Relaxed structures from a DFT study of these cases:
- a 2-atom Nb cluster on Si(100)-(2×1), with one H on each dimer atom
- a single Nb adatom on Si(100)-(2×1), with one H on each dimer atom
- a 3-atom Nb cluster on Si(100)-(2×1), with one H on each dimer atom

They can include metastable forms and reference structures, such as a clean host or a free molecule. Learned potentials proposed many of the starting structures, and made any amorphous part.

A slab (H24Nb2Si56, net moment 2 μB), relaxed in r2SCAN+rVV10 with the first 32 atoms held:
82
Lattice="10.8715 0 0 0 10.8715 0 0 0 28.8" pbc="T T F"
H 0.804 0.807 2.006
H 6.238 0.805 2
H 1.911 1.913 2.006
H 7.349 1.916 2
H 3.522 3.525 2.006
H 8.956 3.523 2
H 4.629 4.631 2.006
H 10.066 4.633 2
H 0.802 6.241 2
H 6.24 6.243 2.006
H 7.347 7.349 2.006
H 1.913 7.351 2
H 3.52 8.959 2
H 8.958 8.961 2.006
H 4.631 10.069 2
H 10.064 10.067 2.006
Si -0.001 0.001 2.928
Si 5.434 0.001 2.928
Si 2.716 2.719 2.928
Si 8.152 2.719 2.928
Si -0.001 5.437 2.928
Si 5.434 5.437 2.928
Si 2.716 8.155 2.928
Si 8.152 8.155 2.928
Si 4.076 1.36 4.287
Si 9.511 1.36 4.287
Si 1.358 4.078 4.287
Si 6.793 4.078 4.287
Si 4.076 6.796 4.287
Si 9.511 6.796 4.287
Si 1.358 9.514 4.287
Si 6.793 9.514 4.287
Si 8.126 0.029 5.643
Si 5.441 2.712 5.639
Si 10.864 2.738 5.628
Si 8.17 5.416 5.642
Si 5.418 8.156 5.629
Si 2.735 10.855 5.639
Si 2.697 5.46 5.675
Si 0.018 8.136 5.654
Si 1.326 1.333 6.931
Si 6.821 6.822 6.94
Si 9.503 9.525 6.921
Si 6.767 1.376 7.027
Si 4.074 4.061 6.951
Si 9.569 4.117 7.036
Si 4.031 9.448 7.028
Si 1.354 6.802 7.098
Si 2.706 2.615 8.271
Si 5.481 5.481 8.285
Si 8.148 8.206 8.271
Si 5.331 10.836 8.339
Si 10.836 10.87 8.27
Si 8.214 2.772 8.36
Si 0.01 5.442 8.498
Si 2.71 8.15 8.504
Si 9.452 6.912 9.731
Si 6.815 9.479 9.748
Si 1.28 9.606 9.743
Si 9.578 1.327 9.752
Nb 4.295 3.866 9.762
Si 1.424 4.04 9.801
Si 6.909 4.184 9.817
Si 4.1 6.746 9.824
Si 4.046 1.308 9.868
Nb 6.65 1.502 9.897
Si 10.351 8.704 10.934
Si 2.189 0.488 11.007
Si 0.508 2.208 10.981
Si 7.703 6.033 11.011
Si 5.941 7.677 10.987
Si 8.625 10.404 10.995
Si 2.938 5.192 11.254
Si 5.734 3.029 11.636
H 10.687 8.348 12.345
H 2.492 0.092 12.415
H 0.127 2.58 12.377
H 8.114 5.726 12.412
H 5.588 8.06 12.387
H 8.329 10.701 12.426
H 2.342 5.799 12.473
H 6.116 3.64 12.954

A slab (H24Nb2Si56, net moment 1 μB), relaxed in PBEsol with the first 32 atoms held:
82
Lattice="10.8715 0 0 0 10.8715 0 0 0 28.8" pbc="T T F"
H 0.804 0.807 2.006
H 6.238 0.805 2
H 1.911 1.913 2.006
H 7.349 1.916 2
H 3.522 3.525 2.006
H 8.956 3.523 2
H 4.629 4.631 2.006
H 10.066 4.633 2
H 0.802 6.241 2
H 6.24 6.243 2.006
H 7.347 7.349 2.006
H 1.913 7.351 2
H 3.52 8.959 2
H 8.958 8.961 2.006
H 4.631 10.069 2
H 10.064 10.067 2.006
Si -0.001 0.001 2.928
Si 5.434 0.001 2.928
Si 2.716 2.719 2.928
Si 8.152 2.719 2.928
Si -0.001 5.437 2.928
Si 5.434 5.437 2.928
Si 2.716 8.155 2.928
Si 8.152 8.155 2.928
Si 4.076 1.36 4.287
Si 9.511 1.36 4.287
Si 1.358 4.078 4.287
Si 6.793 4.078 4.287
Si 4.076 6.796 4.287
Si 9.511 6.796 4.287
Si 1.358 9.514 4.287
Si 6.793 9.514 4.287
Si 8.124 0.031 5.641
Si 5.441 2.713 5.635
Si 10.866 2.739 5.624
Si 8.172 5.415 5.636
Si 0.019 8.134 5.649
Si 5.415 8.16 5.627
Si 2.736 10.853 5.635
Si 2.698 5.457 5.674
Si 1.318 1.322 6.921
Si 4.068 4.049 6.95
Si 6.832 6.832 6.925
Si 9.502 9.523 6.911
Si 6.76 1.376 7.022
Si 9.582 4.129 7.028
Si 4.02 9.443 7.026
Si 1.354 6.801 7.09
Si 2.724 2.565 8.269
Si 8.21 2.785 8.32
Si 5.505 5.472 8.256
Si 8.15 8.21 8.267
Si 5.306 10.852 8.321
Si 10.826 10.868 8.266
Si 0.025 5.441 8.497
Si 2.707 8.137 8.499
Si 9.561 1.338 9.73
Nb 4.291 3.866 9.716
Si 9.455 6.91 9.721
Si 6.8 9.489 9.719
Si 1.278 9.603 9.73
Nb 6.679 1.471 9.845
Si 1.451 4.029 9.777
Si 6.905 4.169 9.794
Si 4.105 6.719 9.799
Si 4.075 1.32 9.916
Si 0.51 2.205 10.949
Si 5.945 7.667 10.948
Si 10.329 8.724 10.91
Si 2.181 0.487 10.991
Si 7.697 6.025 10.985
Si 8.603 10.415 10.974
Si 2.965 5.167 11.244
Si 5.719 2.995 11.575
H 10.655 8.38 12.34
H 2.453 0.096 12.42
H 0.137 2.582 12.358
H 8.089 5.724 12.406
H 5.587 8.036 12.364
H 8.316 10.694 12.424
H 2.374 5.768 12.483
H 6.105 3.547 12.932

A slab (H24Nb2Si56, net moment 1 μB), relaxed in rev-vdW-DF2 with the first 32 atoms held:
82
Lattice="10.8715 0 0 0 10.8715 0 0 0 28.8" pbc="T T F"
H 0.804 0.807 2.006
H 6.238 0.805 2
H 1.911 1.913 2.006
H 7.349 1.916 2
H 3.522 3.525 2.006
H 8.956 3.523 2
H 4.629 4.631 2.006
H 10.066 4.633 2
H 0.802 6.241 2
H 6.24 6.243 2.006
H 7.347 7.349 2.006
H 1.913 7.351 2
H 3.52 8.959 2
H 8.958 8.961 2.006
H 4.631 10.069 2
H 10.064 10.067 2.006
Si -0.001 0.001 2.928
Si 5.434 0.001 2.928
Si 2.716 2.719 2.928
Si 8.152 2.719 2.928
Si -0.001 5.437 2.928
Si 5.434 5.437 2.928
Si 2.716 8.155 2.928
Si 8.152 8.155 2.928
Si 4.076 1.36 4.287
Si 9.511 1.36 4.287
Si 1.358 4.078 4.287
Si 6.793 4.078 4.287
Si 4.076 6.796 4.287
Si 9.511 6.796 4.287
Si 1.358 9.514 4.287
Si 6.793 9.514 4.287
Si 5.438 2.715 5.649
Si 10.866 2.738 5.636
Si 5.419 8.154 5.639
Si 2.734 10.855 5.649
Si 8.127 0.028 5.652
Si 8.171 5.417 5.652
Si 2.7 5.457 5.689
Si 0.018 8.136 5.665
Si 1.321 1.329 6.949
Si 9.503 9.526 6.942
Si 6.766 1.381 7.037
Si 4.076 4.058 6.983
Si 6.826 6.827 6.96
Si 4.028 9.444 7.044
Si 9.576 4.121 7.052
Si 1.355 6.803 7.117
Si 10.83 0.001 8.305
Si 2.709 2.602 8.305
Si 5.492 5.478 8.318
Si 8.147 8.212 8.305
Si 8.207 2.778 8.368
Si 5.329 10.841 8.352
Si 0.017 5.441 8.527
Si 2.712 8.146 8.532
Si 9.564 1.332 9.792
Nb 4.303 3.855 9.816
Si 1.43 4.035 9.84
Si 6.92 4.189 9.843
Si 9.457 6.914 9.768
Si 6.811 9.491 9.789
Si 1.28 9.603 9.782
Si 4.042 1.296 9.902
Nb 6.655 1.499 9.916
Si 4.104 6.739 9.862
Si 0.498 2.211 11.03
Si 5.941 7.682 11.035
Si 10.355 8.701 10.984
Si 2.184 0.484 11.058
Si 7.71 6.035 11.059
Si 8.623 10.404 11.05
Si 2.944 5.187 11.314
Si 5.774 3.017 11.695
H 0.11 2.595 12.432
H 5.577 8.068 12.443
H 10.701 8.335 12.402
H 2.501 0.086 12.474
H 8.126 5.718 12.467
H 2.318 5.828 12.514
H 8.328 10.7 12.493
H 6.207 3.655 12.998

A slab (H24Nb3Si56, net moment 1 μB), relaxed in r2SCAN+rVV10 with the first 32 atoms held:
83
Lattice="10.8715 0 0 0 10.8715 0 0 0 28.8" pbc="T T F"
H 0.804 0.807 2.006
H 6.238 0.805 2
H 1.911 1.913 2.006
H 7.349 1.916 2
H 3.522 3.525 2.006
H 8.956 3.523 2
H 4.629 4.631 2.006
H 10.066 4.633 2
H 0.802 6.241 2
H 6.24 6.243 2.006
H 7.347 7.349 2.006
H 1.913 7.351 2
H 3.52 8.959 2
H 8.958 8.961 2.006
H 4.631 10.069 2
H 10.064 10.067 2.006
Si -0.001 0.001 2.928
Si 5.434 0.001 2.928
Si 2.716 2.719 2.928
Si 8.152 2.719 2.928
Si -0.001 5.437 2.928
Si 5.434 5.437 2.928
Si 2.716 8.155 2.928
Si 8.152 8.155 2.928
Si 4.076 1.36 4.287
Si 9.511 1.36 4.287
Si 1.358 4.078 4.287
Si 6.793 4.078 4.287
Si 4.076 6.796 4.287
Si 9.511 6.796 4.287
Si 1.358 9.514 4.287
Si 6.793 9.514 4.287
Si 2.722 0.017 5.629
Si 10.854 2.739 5.645
Si 2.708 5.433 5.646
Si 8.172 5.419 5.65
Si 0.002 8.14 5.649
Si 5.439 8.16 5.625
Si 8.125 0.024 5.652
Si 5.459 2.684 5.652
Si 4.062 4.037 6.939
Si 6.779 6.773 6.944
Si 9.489 9.507 6.94
Si 1.349 1.376 6.953
Si 4.139 9.582 6.978
Si 6.791 1.354 7.109
Si 9.502 4.058 7.078
Si 1.348 6.773 7.051
Si 10.833 0.022 8.244
Si 5.405 5.399 8.247
Si 2.715 2.711 8.307
Si 8.129 8.146 8.259
Si 2.756 8.244 8.259
Si 8.152 2.721 8.505
Si 10.856 5.417 8.486
Si 5.427 10.854 8.513
Si 4.199 6.861 9.605
Si 1.366 9.619 9.612
Si 6.72 4.162 9.737
Si 9.441 6.878 9.745
Si 3.942 1.349 9.787
Si 9.589 1.297 9.754
Si 1.436 4.011 9.827
Si 6.815 9.377 9.77
Nb 1.632 6.906 10.322
Si 4.968 3.133 10.932
Si 10.394 8.717 10.931
Si 8.625 10.352 10.91
Si 0.527 2.163 11.006
Si 7.626 5.966 10.968
Si 3.326 4.864 11.083
Si 5.912 7.672 11.13
Si 2.232 0.426 11.165
H 3.494 8.947 11.504
Nb 3.567 7.119 12.141
Nb 1.763 8.948 12.184
H 5.334 2.829 12.348
H 8.038 5.524 12.335
H 1.533 6.898 12.281
H 8.32 10.692 12.332
H 0.08 2.558 12.376
H 3.252 5.146 12.693
H 2.881 8.279 13.617

A slab (H24Nb3Si56, net moment 1 μB), relaxed in PBEsol with the first 32 atoms held:
83
Lattice="10.8715 0 0 0 10.8715 0 0 0 28.8" pbc="T T F"
H 0.804 0.807 2.006
H 6.238 0.805 2
H 1.911 1.913 2.006
H 7.349 1.916 2
H 3.522 3.525 2.006
H 8.956 3.523 2
H 4.629 4.631 2.006
H 10.066 4.633 2
H 0.802 6.241 2
H 6.24 6.243 2.006
H 7.347 7.349 2.006
H 1.913 7.351 2
H 3.52 8.959 2
H 8.958 8.961 2.006
H 4.631 10.069 2
H 10.064 10.067 2.006
Si -0.001 0.001 2.928
Si 5.434 0.001 2.928
Si 2.716 2.719 2.928
Si 8.152 2.719 2.928
Si -0.001 5.437 2.928
Si 5.434 5.437 2.928
Si 2.716 8.155 2.928
Si 8.152 8.155 2.928
Si 4.076 1.36 4.287
Si 9.511 1.36 4.287
Si 1.358 4.078 4.287
Si 6.793 4.078 4.287
Si 4.076 6.796 4.287
Si 9.511 6.796 4.287
Si 1.358 9.514 4.287
Si 6.793 9.514 4.287
Si 2.719 0.018 5.625
Si 5.462 2.683 5.648
Si 10.854 2.737 5.641
Si 2.707 5.434 5.646
Si 8.173 5.417 5.644
Si 0.002 8.14 5.648
Si 5.443 8.156 5.617
Si 8.124 0.027 5.65
Si 4.059 4.032 6.931
Si 6.776 6.766 6.934
Si 9.484 9.503 6.935
Si 1.343 1.37 6.951
Si 4.155 9.594 6.959
Si 6.794 1.359 7.105
Si 9.496 4.051 7.067
Si 1.339 6.767 7.051
Si 10.824 0.016 8.242
Si 5.403 5.396 8.234
Si 8.123 8.139 8.246
Si 2.762 8.253 8.219
Si 2.706 2.711 8.297
Si 8.151 2.724 8.505
Si 10.845 5.407 8.471
Si 5.429 10.864 8.504
Si 4.2 6.875 9.573
Si 1.413 9.639 9.584
Si 9.594 1.302 9.749
Si 6.721 4.175 9.73
Si 9.441 6.871 9.721
Si 6.81 9.375 9.747
Si 3.936 1.353 9.773
Si 1.424 4.021 9.803
Nb 1.619 6.93 10.229
Si 4.946 3.157 10.898
Si 10.415 8.719 10.852
Si 8.637 10.335 10.871
Si 0.547 2.158 10.985
Si 3.315 4.897 11.006
Si 7.61 5.995 10.95
Si 5.895 7.692 11.115
Si 2.247 0.426 11.161
H 3.474 8.962 11.428
Nb 3.552 7.133 12.084
Nb 1.754 8.946 12.129
H 1.541 6.916 12.209
H 5.281 2.878 12.34
H 8.016 5.555 12.332
H 8.357 10.636 12.32
H 0.1 2.552 12.369
H 3.225 5.208 12.637
H 2.914 8.311 13.535

A slab (H24Nb3Si56, net moment 1 μB), relaxed in rev-vdW-DF2 with the first 32 atoms held:
83
Lattice="10.8715 0 0 0 10.8715 0 0 0 28.8" pbc="T T F"
H 0.804 0.807 2.006
H 6.238 0.805 2
H 1.911 1.913 2.006
H 7.349 1.916 2
H 3.522 3.525 2.006
H 8.956 3.523 2
H 4.629 4.631 2.006
H 10.066 4.633 2
H 0.802 6.241 2
H 6.24 6.243 2.006
H 7.347 7.349 2.006
H 1.913 7.351 2
H 3.52 8.959 2
H 8.958 8.961 2.006
H 4.631 10.069 2
H 10.064 10.067 2.006
Si -0.001 0.001 2.928
Si 5.434 0.001 2.928
Si 2.716 2.719 2.928
Si 8.152 2.719 2.928
Si -0.001 5.437 2.928
Si 5.434 5.437 2.928
Si 2.716 8.155 2.928
Si 8.152 8.155 2.928
Si 4.076 1.36 4.287
Si 9.511 1.36 4.287
Si 1.358 4.078 4.287
Si 6.793 4.078 4.287
Si 4.076 6.796 4.287
Si 9.511 6.796 4.287
Si 1.358 9.514 4.287
Si 6.793 9.514 4.287
Si 2.719 0.019 5.638
Si 5.441 8.157 5.633
Si 8.126 0.024 5.662
Si 5.458 2.685 5.663
Si 10.856 2.737 5.656
Si 2.708 5.433 5.656
Si 8.172 5.42 5.66
Si 0.002 8.14 5.659
Si 1.344 1.37 6.978
Si 4.058 4.035 6.96
Si 6.775 6.769 6.964
Si 9.485 9.502 6.96
Si 4.143 9.587 6.987
Si 6.792 1.354 7.125
Si 9.506 4.061 7.096
Si 1.352 6.775 7.072
Si 10.827 0.011 8.279
Si 2.709 2.708 8.337
Si 5.4 5.398 8.278
Si 8.122 8.143 8.287
Si 2.761 8.252 8.282
Si 8.155 2.722 8.525
Si 10.861 5.426 8.514
Si 5.426 10.854 8.534
Si 4.215 6.886 9.639
Si 1.379 9.623 9.658
Si 3.94 1.341 9.819
Si 9.585 1.298 9.79
Si 6.727 4.162 9.769
Si 9.441 6.884 9.779
Si 6.804 9.373 9.804
Si 1.429 4.008 9.869
Nb 1.651 6.921 10.384
Si 4.986 3.116 10.969
Si 7.633 5.965 11.012
Si 10.37 8.71 11.006
Si 8.605 10.363 10.951
Si 0.522 2.159 11.053
Si 3.326 4.835 11.124
Si 2.243 0.427 11.225
Si 5.916 7.68 11.2
H 3.529 8.939 11.58
Nb 3.565 7.108 12.193
Nb 1.754 8.931 12.226
H 1.518 6.871 12.347
H 0.067 2.563 12.429
H 5.355 2.807 12.394
H 8.054 5.51 12.383
H 8.289 10.714 12.38
H 3.244 5.114 12.735
H 2.909 8.293 13.658
